ωB97M-V/C-PCM//B3LYP-D4 predicts that Si-O bond breaking by OH⁻(aq) in SiO2 modeled as a Si(OH)3-OSiH3 cluster (1 further explicit water, etchant at 1 mol/L, associative path) (remark: this method missed its lab check; the change with temperature is unreliable; with so few waters the separated reactants lie too high, so the etchant seems too reactive) has a log10 of the Eyring rate constant per bond (s⁻¹) at 80 °C and 1 M etchant of 6.5.
HSE06-D3(BJ)//r2SCAN+rVV10 with a ωB97M-V cluster correction gives the etch step (*Si)2Si(OH)2 + H2O(g) + H2O(g) → (*Si)Si(OH)3 + *SiH + H2O(g) (H2O breaking the Si-Si back bond, with a second H2O as the proton's relay; once the site has reacted with 1 H2O) on Si(111) capped by a monolayer of H, one on each topmost Si (in-plane supercell area: 1.15 nm2) (remark: not checked against measurements; other bonds change too) a reaction energy ΔE = E(separated products) − E(separated reactants) of -0.82 eV, a reaction energy before product desorption, relative to the separated reactants of -1.12 eV and a product desorption energy of 0.30 eV.
r2SCAN+rVV10 gives a single Ru adatom on Cu(100) with 0.25 ML In substituted into the top layer (remark: the adatom is metastable, as it's lower once it enters or rearranges the surface; the added element's arrangement is assumed) an exchange-reaction energy with a surface atom of -0.929 eV.
PBEsol on r2SCAN+rVV10 geometries gives a polar o-phase (Pca21) Hf0.5Zr0.5O2 (100) film with 6 layers of metal ions and vacuum on both sides (polar axis along c, alternating Hf and Zr planes, 4 H2O adsorbed per 26 Å² surface cell on each side) (remark: not checked against measurements; some molecules are loosely bound and turn easily; sensitive to the arrangement of H) an E_vac at the face with positive polarisation charge referenced to E_vac at the face with negative polarisation charge of -0.24 eV.
transition-state theory with Eckart tunneling on ωB97M-V//ωB97X-D3(BJ) gives gas-phase abstraction from Ni(dmap)2 by atomic H to form Ni(CH3N(CH3)CH2CH(CH2)O)(dmap) and H2 (dmap: 1-dimethylamino-2-propoxide) (remark: not checked against measurements; spin-contaminated) a log₁₀ of the rate coefficient in cm³ molecule⁻¹ s⁻¹ at 100 °C in the high-pressure limit of -15.9, a log₁₀ of the rate coefficient in cm³ molecule⁻¹ s⁻¹ at 200 °C in the high-pressure limit of -14.8, a log₁₀ of the rate coefficient in cm³ molecule⁻¹ s⁻¹ at 300 °C in the high-pressure limit of -14.0 and a log₁₀ of the rate coefficient in cm³ molecule⁻¹ s⁻¹ at 400 °C in the high-pressure limit of -13.5.
B2GP-PLYP-D3(BJ)//ωB97X-D3(BJ) predicts that gaseous MoO2(NEtMe)⁻ (singlet, anion of: (ethylmethylamido)dioxomolybdenum) has a singlet-to-triplet electronic energy change of 0.46 eV.
RPBE//r2SCAN+rVV10 gives the removal of one surface atom as AlBr3(g) on initially bare Al(110), after adsorbing 8.9 Br per nm² (0.90 nm² cell) (remark: not checked against measurements; a rebuilt layer, which a real surface needn't reach; an upper bound) a removal energy at the easiest site found, with any ligands taken from the surface of 0.22 eV.
rev-vdW-DF2 predicts that the elementary step SiClCH2CHCH2* → CH2CHCH2* + SiCl* on NiSi(111) with mixed Ni/Si termination (remark: this method missed its lab check; the surface itself rearranges) has an energy barrier for the surface reaction from the adsorbed initial state of 0.98 eV.
r2SCAN-D4/SMD//B3LYP-D4 with no outer waters predicts that the aqueous conversion of [Co(C10H12N2O8)(H2O)]²⁻ (capped trigonal prismatic, quartet, ligand bound by 2 amine N and 4 carboxyl O) to [Co(C10H12N2O8)]²⁻ (octahedral, quartet, ligand bound by 2 amine N and 4 carboxyl O) (balanced by liquid water; ligand, in any protonation state: ethylenediaminetetraacetate) (remark: not checked against measurements) has a standard Gibbs energy change at 25 °C of -9.9 kJ/mol.
ωB97M-V//ωB97X-D3(BJ) predicts that the gas-phase dissociative electron attachment e⁻ + Mo(CO)5(PMe3) → Mo(CO)5⁻ + PMe3 (remark: not checked against measurements) has a thermochemical onset at 0 K of 0.16 eV.
r2SCAN+rVV10 gives Sn-doped wurtzite Zn0.67Mg0.33O with Sn on 2.08% of cation sites and charge-compensating vacancies on 2.08% of cation sites (stress-free, one Zn30Mg16SnO48 SQS, homogeneous ferroelectric reversal along the path through the layered-hexagonal nonpolar reference) a mean anion travel with respect to the cation sublattice of 1.066 Å and an anion effective charge Z_eff averaged over its displacement of -2.00 e.
PBEsol at r2SCAN's lattice predicts that O-site N in corundum (Al2O3) (charge +3, C1 symmetry, local vibrational mode: the only one) (remark: its lab check passed, but had no case like this; the structure may be metastable in r2SCAN; may lie within the host's longitudinal optical band) has a harmonic frequency ω of 886 1/cm.